Calculated properties

Sc$_2$SiTe in R$\bar{3}$m | PBEsol | elastic Debye temperature 350.2 K
SrLaIr in P3m1 | SOGGA | volume 34 Å³/atom
Ag2SnSSe2 in Cmc21 | r2SCAN | volume 27 Å³/atom
Y3Sc3RhSi2 in P-62m | vdW-DF3-opt2 | volume 22 Å³/atom
Sc$_2$Ba$_3$O$_7$ in I4/mmm | optB86b-vdW | volume 16 Å³/atom
PbGeTe$_4$ in I422 | HSE06 | volume 31 Å³/atom
InGeTe$_2$ in R$\bar{3}$m, (0001) plane strained biaxially by +3% | HSE06 | volume 29 Å³/atom
In4AlP4Sb in Imm2, -0.75% uniaxial strain along [010] | HSE06 | longest distance from P to its first shell of neighbours 2.567 Å | mean transverse strain 0.203 %
LaFrO$_2$ in P6$_3$/mmc | PBEsol | elastic constant C33 105.6 GPa | elastic constant C44 14.67 GPa | Poisson's ratio (Hill average) 0.320 | longitudinal speed of sound in a polycrystal 3.794 km/s | transverse speed of sound in a polycrystal 1.953 km/s | elastic Debye temperature 235.4 K
ZnPd$_2$MgSr in I$\bar{4}$m2 | r2SCAN | lattice constant a 4.238 Å | lattice constant c 11.55 Å | density 6.244 g/cm³ | mean distance to the nearest neighbour 2.751 Å
W2GeSi3 in C2 | r2SCAN+rVV10 | computed band gap 0.0 eV
CAl$_4$Cl$_6$O in R3m | r2SCAN+D3(BJ)-ATM | mean electron mass 1.48 m_e